With r²SCAN, we obtain for Ba2Zn(BO3)F3 in R3m, #160 a bulk modulus of 68 GPa.

With r²SCAN, we obtain for a (01-12)-oriented surface of CoAlO3 in R3c, #161 an adsorption energy of H2O on a metal or metalloid ion of -1.44 eV, an adsorption energy of NH3 on a metal or metalloid ion of -1.91 eV and an adsorption energy of H2O on a metal or metalloid ion less that of NH3 of 0.47 eV.

With r2SCAN+U+rVV10, we obtain for a (110)-oriented surface of Fe2Cr2O9 in C2/c, #15 (remark: perhaps lowered by a distortion) a surface energy of 0.27 J/m2.

With r²SCAN, we obtain for RhPO4 in Cmcm, #63 a net magnetic moment of 0.00 μB/atom.